Computed values

crystal	space group	system	theory	remark	result	expt.
the reaction NH* → H* + N* on Ru(0001)	-	-	RPBE//rev-vdW-DF2	not checked against measurements	energy of reaction with all species adsorbed separately -0.15 eV	-
zirconium tin carbide MAX phase	P6$_3$/mmc	-	r²SCAN	-	cell length a 3.377 Å; unit-cell edge length c 14.653 Å	a = 3.358, c = 14.57 Å (211 MAX phase)
bare Mo(110)	-	N atom (bonded to 2 H, and to 2 Mo of the surface) of intact adsorbed NH2, coverage 0.89 per nm²	RPBE ΔSCF on r²SCAN+rVV10 geometries	not checked against measurements	shift in N 1s core ionisation energy (binding energy plus adsorbate-free surface work function) relative to nitrogen attached to 3 H in NH$_3$ gas -3.03 eV	-
Ru_i in amorphous Ta$_{36}$Si$_{14}$N$_{50}$	-	relaxed from the largest voids, mean over sites	r²SCAN	a learned potential made the glass	Bader effective charge of Ru at the easiest hop's saddle, positive for electron loss -0.22 e; Bader atomic volume of Ru at the saddle point of the lowest-barrier jump 17.0 Å^3; local moment on the Ru atom at the top of the lowest migration barrier 0.0 Bohr magnetons; closest-atom distance from Ru at the transition state of the lowest-barrier diffusion hop 2.11 Å	-
Ta at the coincidence interface of Mo(001) with TiN(001)	-	one solute atom per 0.79 nm², matched at 8:9 surface cells, rotated by 45°, TiN strained by -0.7% and -0.7%	r²SCAN	not checked against measurements; an idealized interface, with no sites tried inside the TiN	fracture-surface segregation energy of a solute from a substitutional site in bulk Mo to the TiN fracture surface, negative if bound 4.74 eV	-
germanium-I	-	silicon–hydrogen defect pair ($\mathrm{Si_{Ge}}$–$\mathrm{H_{i}}$), at the measured lattice, charge +1, C3v symmetry, local vibrational mode: the 2nd highest of 4, 2-fold degenerate	GGA-PBEsol	-	harmonic mode frequency ω (64-site supercell, Brillouin zone sampled at one point) 399 cm⁻¹	-
CF$_2$C(O)CC(CF$_3$)O* fragmentation step giving CF$_3$C(O)CCO* + CF$_2$* on an Ir(211) slab	-	-	rev-vdW-DF2	this method missed its lab check	intrinsic activation energy of the surface step, from the adsorbed reactant 0.63 eV	-
gas-phase TS connecting the reactants HCl and cyclo[OSiH$_2$OSiH$_2$OSiH$_2$] with the product HOSiH$_2$OSiH$_2$OSiH$_2$Cl	-	singlet path; second reactant: a molecular model of a siloxane ring of three Si; surface modeled: silica	ωB97X-D3(BJ)	-	r(Si–Cl) for the bond being formed 2.49 Å; Mayer bond order (MBO) of the Si–Cl bond being formed 0.58	-
beta-silicon nitride	-	substitutional arsenic impurity at the nitrogen site, on the N site with 3 Si neighbours at a mean 1.74 Å, net spin 0 μB at charge 0 and 1 μB at charge -1	HSE	one charge is never the lowest (negative U); from an extrapolated curve; such values missed their lab check	Franck–Condon relaxation energy in charge state -1 after a vertical transition from charge state 0 1.55 eV; Huang–Rhys factor S for relaxation in charge state -1 from the geometry of charge state 0 32	-
bare W(100)	-	one impact of a neutral 8 eV He atom, incident along the normal, on a line that passes 0.19 Å from W 1.5 Å below the top and 0.21 Å from W 4.7 Å below the top, slab at 0 K, depths below the host's highest atom, negative above it	r²SCAN molecular dynamics	one trajectory, not a mean	projectile's kinetic energy 0.7 fs into the simulation 7.89 eV; projectile's kinetic energy 4 fs into the simulation 7.64 eV; projectile's kinetic energy 7.4 fs into the simulation 7.02 eV; projectile's kinetic energy 11.1 fs into the simulation 5.78 eV; projectile's kinetic energy 15.3 fs into the simulation 4.02 eV; projectile's kinetic energy 20.1 fs into the simulation 0.55 eV	-
an O vacancy in amorphous In-Ga oxide (In:Ga = 1:5)	-	180-atom sample no. 6, Fermi level at the conduction band minimum, against ½O2	HSE06 (relaxed in HSE06)	a learned potential made the glass; not checked against measurements; corrected for the glass's own relaxation	E$_f$ + E$_m$ (lowest formation energy, long-range migration barrier), q = +2 4.74 eV	-
O-site N dopant in a-InGaZnO$_4$	-	at an O site originally bonded to Ga at 1.92 Å, Zn at 1.94 Å, Zn at 1.99 Å, Zn at 2.06 Å, Fermi level at the conduction band minimum, against ½N2 and ½O2	DD-PBE0	a learned potential made the glass; not checked against measurements, and a related check on crystals missed; one site in one model	charged-state formation energy (q = +1) 6.41 eV; charged-state formation energy (q = -1) 3.19 eV	-
cleavage of iodine from surface-bound AlBrI$_2$, with AlBrI and I both staying adsorbed, on Al$_3$Ta(110) terminated by aluminum	-	-	r²SCAN+rVV10//rev-vdW-DF2	the same calculation in rev-vdW-DF2 missed its lab check	intrinsic activation energy of the surface step, from the adsorbed reactant 0.39 eV; E$_{TS}$ − E(gas-phase reactant) -2.31 eV	-
hydroxylated α-Al2O3(0001), with 15.3 bridging OH per nm²	-	band of the symmetric C-H stretch of CH3 bonded to Si (2 modes per cell) at the reacting site after the step O-H* + SiMe2(NMe2)2 → O-SiMe2(NMe2)* + HNMe2, 1.4 nm² cell	GGA-PBEsol	such values missed their lab check in r2SCAN+rVV10; the product may have lower forms	intensity-weighted band center in the harmonic approximation 2940 cm⁻¹	-
zinc blende ZnO doped with 33.3% Mg on the cation sites	-	stress-free, one quasi-random Zn32Mg16O48 cell	r²SCAN	not checked against measurements	cell length a 4.554 Å	-
bare RuAl(110)	-	surface Ru atom (bonded to 6 Al and 4 Ru, and to C and Al of the adsorbate; 0.1 Å above the adsorbate-free surface's top heavy atom) beside reacted AlMe2(OiPr) (split into C4H10AlO (on Al and Ru) and CH3 (on Ru)), coverage 1.00 per nm²	r²SCAN ΔSCF on r²SCAN+rVV10 geometries	its lab check passed, but had no case like this; other products may be lower	ΔE$_B$(Ru 3d5/2) relative to the substrate line 0.22 eV; Ru 3d5/2 XPS shift due to initial-state effects, measured from the substrate's own peak 0.21 eV; final-state contribution to the Ru 3d5/2 core-level shift relative to the substrate peak 0.01 eV	-
reaction CH$_3$CF$_2$CH$_3$(g) → CH$_3$CF$_2$(g) + CH$_3$(g)	-	parent molecule: 2,2-difluoropropane	PBE0-D3(BJ)//ωB97X-D3(BJ)	not checked against measurements	bond dissociation energy (BDE) at 0 K 3.90 eV	-
Al$_{0.75}$Sc$_{0.25}$N (wurtzite), B content 8.33% of cation sites	-	(0001) film at +3% biaxial strain, one quasi-random Al32Sc12B4N48 cell	r²SCAN+rVV10	not checked against measurements	c-axis longitudinal acoustic velocity with piezoelectric stiffening 8.90 km s⁻¹	-
cubic nickel monoaluminide	Pm$\bar{3}$m	self-supporting film (orientation (110), thickness 1.82 nm), 9 atomic layers, with 8.6 N atoms/nm² adsorbed in an ordered layer on the top face, 300 K, current along [1-10]	PBEsol on rescaled r²SCAN geometries	not checked against measurements	conductance per unit width in the ballistic limit (Fermi energy shifted by -0.2 eV) 14.1 G₀/nm; conductance per unit width in the ballistic limit (Fermi energy shifted by -0.1 eV) 13.5 G₀/nm; conductance per unit width in the ballistic limit (Fermi energy shifted by +0.1 eV) 13.4 G₀/nm; conductance per unit width in the ballistic limit (Fermi energy shifted by +0.2 eV) 13.4 G₀/nm	-
gas-phase reaction GaMe2(CF3) → GaMe2 + CF3	-	-	CCSD(T)//PBE0-D3(BJ)	not checked against measurements	bond dissociation enthalpy at 298 K 324.1 kJ/mol	-
a free-standing (110) film of 4 cation layers cut from rutile (P42/mnm) TiO2	-	2×1 cell, with 1 NH3 taken up on each face per 38 Å² cell	one-shot HSE06 on r²SCAN+rVV10 orbitals and geometries	this method missed its lab check; sensitive to the arrangement of H; the k-mesh can miss a band edge	bulk-referenced ionization potential (average of the two surfaces) 6.27 eV	-
gas-phase reaction MoCl5 + Si(OCH3)(OSiH3)3 → Mo(CH3O)Cl4 + SiCl(OSiH3)3	-	second reactant: a molecular model of a methoxy group; surface modeled: silica	ωB97X-D3(BJ)	-	Mo–Cl interatomic distance for the bond that reacts in the first reactant 2.28 Å; Mo–Cl Mayer bond order in the first reactant (reacting bond) 1.13; Hirshfeld charge q_Mo in reactant 1 0.65 e; Si–O interatomic distance for the bond undergoing reaction in the second reactant 1.62 Å; Mayer bond order (MBO) of the reactive Si–O bond in the second reactant 1.24; Hirshfeld charge q(Si) at the reaction centre of the second reactant 0.6 e	-
third transition state in the aqueous cleavage of the Ge-O bond of Ge(OH)3-OGe(OH)3 (a cluster model of GeO2) by NH2OH (by its O)	-	3 further explicit waters, etchant at 1 mol/L, associative path; at this point: Ge-O breaks	B3LYP-D4/C-PCM	-	r(Ge–O_leaving) 2.482 Å; magnitude of the imaginary frequency ν‡ 49 cm⁻¹	-
bcc Mo(110) / 4 atomic planes of hcp Ti(0001) / bcc W(110) junction	-	listed from the bottom up, matched at 15:14:15 surface cells, strained by up to 1.2%, close-packed rows parallel	r²SCAN	this method missed its lab check; an idealized interface	work of adhesion (between the lower Mo and the Ti) 4.77 J/m²; adhesion energy between the titanium layer and the upper tungsten 5.09 J m-2	-